Calculated properties

- TiIrAl5 [P4/mmm], neutral Ti-on-Al antisite (11-fold site), 28-atom cell: DFT (LDA) DOS within ~0.4 eV of EF 0.470 states/eV per atom
- Mg₂Sc₃Pd₄ (101̄0) surface [P3̄m1], d_slab = 7.9 Å: BEEF-vdW DOS within ~0.2 eV of EF 0.855 states/eV per atom
- LiRhS₂ (101̄0) surface [P3̄m1], d_slab = 9.3 Å: DFT-HSE06 CBM depth below vacuum 5.17 eV
- Ti₄Rh₃Co [P4/mmm]: DFT-PBEsol (remark: doubtful) spin polarization around the Fermi energy 4.81 %
- Zr₂Sn (100) surface [Pnma], d_slab = 8.9 Å: mTASK electron work function 2.92 eV
- ordered AmAs₀.₅P₀.₅ [P4/mmm]: DFT-r2SCAN Poisson's ratio (Voigt–Reuss–Hill average) 0.221, aggregate compressional wave velocity VP 3.577 km s⁻¹, shear sound speed (polycrystalline) 2.141 km s⁻¹, Debye temperature ΘD from the average sound velocity 240.2 K
- GeSc2Te4 [I-4m2], (100) surface, 14.6 Å film: MS1 CBM depth below vacuum 4.04 eV
- CaPd₄Au₈ [C2/m], neutral calcium on the palladium site, 26-atom host supercell: r²SCAN+SOC DOS within ~0.4 eV of EF 0.360 states/eV per atom
- ordered Cd₀.₈Zn₀.₂S [I4̄]: DFT-r2SCAN atomic volume 24.1 A^3/atom
- Cs₂Sr₂PAs [P4mm], neutral strontium vacancy, 24-atom simulation cell, with respect to the elemental phases: DFT-PBEsol defect formation enthalpy ΔHf 3.95 eV
- CoNi₂Al₂ (001) surface [I4/mmm], d_slab = 21.5 Å: DFT-PBEsol DOS within ~0.2 eV of EF 0.577 states/eV per atom
- MgIrCoAl [F4̄3m], zinc on the cobalt site, substituted fraction x = 1/8: PET-OMat-S (machine-learned potential) substitutional energy 0.05 eV
- RhPt [P4/nmm], (100) surface, 10.9 Å film: DFT-PBEsol surface energy σ 2.61 J/m2
- Nb3Cu2 [I4/mmm], W substituting for Nb (next to 2 Cu and 12 Nb), 1 in 15: DFT-r2SCAN lattice parameter a 3.275 Å, lattice parameter c 14.49 Å, average distance from the impurity site to the 14 nearest atoms 2.949 Å, relative change in mean atomic volume -0.634 %
- MgCdTe2 [Pmn21], neutral Mg vacancy, 32-atom cell, from the pure elements: DFT-PBEsol (remark: doubtful) defect formation enthalpy ΔHf 3.77 eV
- Co₃Pt₂Ni₄, (100) slab, approximately 11 Å thick, indexed in the ordered unit cell, with Cu on the outermost Ni sites: DFT-r2SCAN DOS within ~0.2 eV of EF 0.882 states/eV per atom, spin polarization around the Fermi energy -69.02 %, max. atomic spin moment ms 2.148 μ_B
- SrCu2GeS4 [P3221], neutral Sr interstitial, 24-atom cell, from the pure elements: DFT (LDA) defect formation enthalpy ΔHf -1.36 eV
- Sc₂VRh₅B₂ [P4/mbm], neutral rhodium vacancy (4-fold site), 40-atom simulation cell, with respect to the elemental phases: DFT-r2SCAN defect formation enthalpy ΔHf 2.73 eV
- Nb₆Mo₅Ru (001) surface [Immm], d_slab = 20.3 Å: WC (remark: doubtful: it includes the strain energy of another functional's geometry) surface energy σ 2.94 J/m2
- WPt14Pd [P4/mmm]: DFT-r2SCAN lattice parameter a 5.567 Å, lattice parameter c 7.874 Å
- Hg₈N₄I₃Cl [P3̄m1]: DFT-PBEsol formation energy from the elements 0.14 eV/atom
- RbCrVCl6, (11-20) film, about 9 Å thick, with Br for the outermost Cl: DFT-HSE06 IP 5.77 eV
- CsNO₂ [P3₁21], germanium on the nitrogen site, doped with 5.56% germanium: RS-DDH theoretical HOMO-LUMO energy gap ΔEHL 4.296 eV, M_tot per cell 1 μ_B, max. atomic spin moment ms 0.234 μ_B
- NbAu4 [I4/m], (110) surface, 9.0 Å film: vdW-DF-C09 theoretical band gap 0.00 eV
- Sn3Ge7Si6 [R3m], neutral Si-on-Ge antisite (site 4 of 7), 48-atom cell: DFT-HSE06 theoretical HOMO-LUMO energy gap ΔEHL 0.100 eV
- monazite-type BiPO₄ [P2₁/c], arsenic on the phosphorus site, substituted fraction x = 1/4: DFT-PBEsol substitutional energy 3.93 eV
- γ′-GaSe, freestanding sheet, layer count 1: r²SCAN+rVV10 CBM depth below vacuum 3.65 eV; vs observed: GaSe (phase not stated): electron affinity 3.35 eV
- LaCoAl (010) surface [C2/m], d_slab = 6.6 Å: WC (remark: doubtful: it includes the strain energy of another functional's geometry) surface energy σ 1.52 J/m2
- Ti2VSi2Ge [Cmmm], neutral Si vacancy, 36-atom cell: DFT-r2SCAN mean outward displacement of first-shell atoms from the defect site -0.032 Å, greatest distance moved by any host atom 0.128 Å
- Ta₃Ni [Pm3̄n], scandium on the tantalum site, substituted fraction x = 1/24: r²SCAN+SOC substitutional energy 0.14 eV
- PbCo₂F₆ [P3̄1m], neutral lead on the cobalt site, 27-atom host supercell: DFT-PBEsol M_tot per cell 15 μ_B, max. atomic spin moment ms 2.553 μ_B
- Ba₄Cu₃O₆Se [Im3̄m], neutral oxygen self-interstitial, 28-atom host supercell: DFT (LDA) DOS within ~0.4 eV of EF 0.168 states/eV per atom